When IrZnBa₂O₆ [Fm3̄m] is calculated with r2SCAN, the mean on site force constant (Ba) is 109 N/m, the mean on site force constant (Zn) is 100 N/m, the mean on site force constant (Ir) is 693 N/m and the mean on site force constant (O) is 164 N/m.
We ran HSE06 + spin-orbit coupling on free carriers (electrons) in α-Li₃BN₂ and found that its Seebeck coefficient at 300 K (doping 1e+18 per cm³) is -549 μV/K, its Seebeck coefficient at 300 K (doping 1e+19 per cm³) is -352 μV/K, its Seebeck coefficient at 300 K (doping 1e+20 per cm³) is -166 μV/K and its Seebeck coefficient at 300 K (doping 1e+21 per cm³) is -44 μV/K.
We ran r²SCAN and r²SCAN+rVV10 on BaPdS2 [Cmcm] and found that its electronic permittivity is 7.04, its ionic permittivity is 13.3, its refractive index is 2.65, its birefringence is 0.683, its reflectance below the gap is 0.205 and its electronic polarisability is 16.1 Å³ per formula unit.
When SrP₃ [C2/m] is calculated with r²SCAN + spin-orbit coupling (remark: The undoped crystal's own electrons and holes change the coefficient by 10 μV/K or more up to 10¹⁸ per cm³ at 600 K and up to 10¹⁹ at 900 K, and the second set's often at heavier doping and lower temperature too. Those values, of which some even have their sign reversed, hang on the gap, and on giving electrons and holes the same relaxation time. r2SCAN usually makes a gap too narrow. HSE06 gives these bands a gap of 0.96 eV), the undoped Seebeck coefficient with scattering by density of states (300 K) is -805 μV/K, the undoped Seebeck coefficient with scattering by density of states (600 K) is -390 μV/K and the undoped Seebeck coefficient with scattering by density of states (900 K) is -244 μV/K.
When hole transport in PbC₁₂N₄H₁₀Cl₂ [P1̄] is calculated with r²SCAN + spin-orbit coupling, the Seebeck coefficient at 300 K (doping 1e+18 per cm³) is 698 μV/K, the Seebeck coefficient at 300 K (doping 1e+19 per cm³) is 500 μV/K, the Seebeck coefficient at 300 K (doping 1e+20 per cm³) is 301 μV/K and the Seebeck coefficient at 300 K (doping 1e+21 per cm³) is 103 μV/K.
When CsHf₂As₃O₁₂ [R3̄c] is calculated with HSE06, the electronic permittivity is 2.91, the refractive index is 1.71, the birefringence is 0.043, the reflectance below the gap is 0.068 and the electronic polarisability is 27.2 Å³ per formula unit.
We ran r²SCAN + spin-orbit coupling on free carriers (electrons) in scheelite-type ThGeO₄ and found that its Seebeck coefficient at 600 K (doping 1e+18 per cm³) is -562 μV/K, its Seebeck coefficient at 600 K (doping 1e+19 per cm³) is -366 μV/K, its Seebeck coefficient at 600 K (doping 1e+20 per cm³) is -196 μV/K and its Seebeck coefficient at 600 K (doping 1e+21 per cm³) is -119 μV/K.
We ran PBEsol + spin-orbit coupling on NaAu2 [Fd-3m] and found that its phonon energy below which half of the resistivity at 77 K lies is 7.7 meV.
When AlCu [C2/m] is calculated with r2SCAN, the superconducting temperature at other mu star (0.10) is 0.00 K and the superconducting temperature at other mu star (0.16) is 0.00 K.
When Cd₄Te₃Se [R3m] (calculated at 300 K) is calculated with r²SCAN+rVV10, the frequency below which heat is carried in 100 nm grains (50%) is 31 cm-1 and the frequency below which heat is carried in 100 nm grains (90%) is 85 cm-1.
We ran r2SCAN on half-Heusler CoHfSb and found that its highest polar longitudinal frequency is 287 cm-1.
When electrons in Cs2LiY(BH4)6 [Fm-3] is calculated with r²SCAN + spin-orbit coupling, the Seebeck coefficient at 300 K (doping 1e+18 per cm³) is -685 μV/K, the Seebeck coefficient at 300 K (doping 1e+19 per cm³) is -487 μV/K, the Seebeck coefficient at 300 K (doping 1e+20 per cm³) is -292 μV/K and the Seebeck coefficient at 300 K (doping 1e+21 per cm³) is -115 μV/K.